DFT results

PBE0-D3(BJ) run on gaseous Hf(NMe2)4(NMe3) finished: shortest Hf-N distance, centre to ligand = 2.058 Å, d_max(Hf-N), center to ligand = 2.636 Å, IAO atomic charge at the Hf center = 1.36 e, central-atom Hf charge from Bader charge analysis = 2.48 e
ωB97X-D3(BJ) run on gaseous Hf(NMe2)3(OEt)⁺, doublet, cation of: tris(dimethylamido)(ethoxo)hafnium finished: shortest center-to-ligand Hf-N distance = 2.001 Å, longest Hf–N distance from the central atom to a ligand = 2.242 Å, interatomic distance d(Hf-O) = 1.908 Å, minimum bond angle θ(N–Hf–N) = 100 deg, maximum N-Hf-N angle = 115 deg, min ∠N-Hf-O = 105 deg
ωB97X-D3(BJ) run on gaseous Hf(NMe2)4⁻, doublet, anion of: tetrakis(dimethylamido)hafnium (TDMAH) (remark: the ion is at best metastable) finished: shortest center-to-ligand Hf-N distance = 2.104 Å, longest Hf–N distance from the central atom to a ligand = 2.132 Å, minimum bond angle θ(N–Hf–N) = 95 deg, maximum N-Hf-N angle = 160 deg
ωB97X-D3(BJ) run on gaseous Hf(NMe2)3(OH)⁺, doublet, cation of: tris(dimethylamido)(hydroxo)hafnium finished: shortest center-to-ligand Hf-N distance = 1.997 Å, longest Hf–N distance from the central atom to a ligand = 2.236 Å, interatomic distance d(Hf-O) = 1.922 Å, minimum bond angle θ(N–Hf–N) = 98 deg, maximum N-Hf-N angle = 115 deg, min ∠N-Hf-O = 105 deg
ωB97X-D3(BJ) run on gaseous Hf(NH2)(NMe2)⁻, doublet, anion of: amido(dimethylamido)hafnium (remark: more diffuse functions might bind the anion more) finished: shortest center-to-ligand Hf-N distance = 2.065 Å, longest Hf–N distance from the central atom to a ligand = 2.078 Å, N–Hf–N valence angle = 134 deg
ωB97X-D3(BJ) run on gaseous Hf(NH2)(NMe2)⁺, doublet, cation of: amido(dimethylamido)hafnium finished: shortest center-to-ligand Hf-N distance = 1.948 Å, longest Hf–N distance from the central atom to a ligand = 1.969 Å, N–Hf–N valence angle = 113 deg